crystal  symmetry  system  experiment  theory  remark  result
(110) Au surface  Im-3m  9.3-Å-thick slab  Au (fcc, Fm-3m): mean surface energy = 1.4 J/m²  EAM (force field)  -  surface energy γ 1.21 J/m^2
TaHf2S5Se  Cm  ultrathin sheet, 1-layer-thick film  -  DFT (r2SCAN)  -  vacuum work function 5.13 eV
IrO2  P42/mnm  (100) surface, 9.0 Å film  -  DFT (PBEsol)  -  vacuum work function 6.35 eV
PtPdSTe  R3m  ultrathin sheet, 1-layer-thick film  -  r²SCAN+D3(BJ)  -  enthalpy of formation -0.13 eV per atom
TiNiCl6  R3  ultrathin sheet, 1-layer-thick film  -  DFT (LDA)  -  computed band gap 1.04 eV
InSbSeTe2  R3m  sheet, 1 layer  -  revPBE+D3(BJ)  -  directionally averaged hole effective mass (harmonic mean) 0.365 m_e
(001) Ni2Co3Si10 surface  C2/m  8.0-Å-thick slab  -  DFT (PBEsol)  -  density of states within about 0.2 eV of the Fermi energy 0.498 states/eV per atom
SnSiGe2  R3m  neutral Ge antisite on the Si site (site 1 of 2), 32-atom supercell  -  DFT (LDA)  -  average outward displacement of the defect's nearest neighbors 0.035 Å; maximum host-atom displacement Δr_max 0.041 Å
(100) AlGa4Sb5 surface  Imm2  8.7-Å-thick slab  -  DFT (r2SCAN)  -  surface energy γ 0.59 J/m^2
fergusonite YNbO4  C2/c  (010) surface, 5.5 Å film  -  r²SCAN+D3(BJ)-ATM  -  CBM depth below vacuum 2.83 eV
CrOBr  Pmmn  ultrathin sheet, 2L  -  rev-vdW-DF2  -  largest local spin magnetic moment μ_spin 2.839 μB
(100) Co3V surface  I4/mmm  5.2-Å-thick slab  -  rev-vdW-DF2  doubtful  net magnetic moment μ 0.53 μB/atom
YNi2B2C  I4/mmm  -  -  DFT (PBEsol)  -  enthalpy of formation -0.55 eV per atom
GaIn3Se4  Pm  -  -  MACE-MPA-0+D3(BJ) (machine-learned potential)  -  enthalpy of formation -0.52 eV per atom
Al2Ga2InAsSb4  C2  -  -  PBE0@PBE  -  computed band gap 1.50 eV
Al8MoTi3  Amm2  neutral C at an interstitial site, 36-atom supercell, referenced to the pure elements  -  MS2  doubtful: it includes the strain energy of another functional's geometry  energy of formation 0.42 eV